Calculated properties

compound  system  functional  remark  equilibrium charge state at E$_{F}$ = E$_{VBM}$ of Si [e]  stable charge state with the Fermi level at the conduction band minimum of Si [e]
F at an O vacancy near the interface of Al-doped HfO$_{2}$/SiO$_{2}$ on Si(001)  0.5 Å into the amorphous SiO2 from interface 2, the first interface of SiO2 with HfO2  DFT-HSE06  one site in one model; shallow levels aren't counted; the passivant doesn't stay bonded at the defect; includes a wider rearrangement of the stack  1  -1
V_Si defect near SiO$_{2}$-covered Si(001) (model 3)  4.9 Å into the Si from interface 1, Si coordination 4  DFT-r2SCAN  one site in one model; shallow levels aren't counted; a nearby site is lower; a lower state of another sort isn't counted; a broken-symmetry spin state  0.00  -2